First-principles data

With DFT-HSE06, we obtain for monoclinic NbCsI<sub>6</sub> (C2/c) a calculated min. direct gap of 1.17 eV.